Calculated properties

## Rb₂Pd₃S₄ (Fmmm), at 300 K
r2SCAN results
cutoff frequency for 50% of the phonon heat transport: 85 1/cm
cutoff frequency for 90% of the phonon heat transport: 155 1/cm

## ordered ZrTe₀.₅S₁.₅ (C2/m), at 300 K
r2SCAN+rVV10 results
lattice thermal conductivity along the a axis within a single 100 nm grain: 1.2 W/m·K
grain-interior phonon thermal conductivity parallel to b at 100 nm grain size: 5.7 W/m·K
κL along c in a single 100 nm grain: 3.2 W/m·K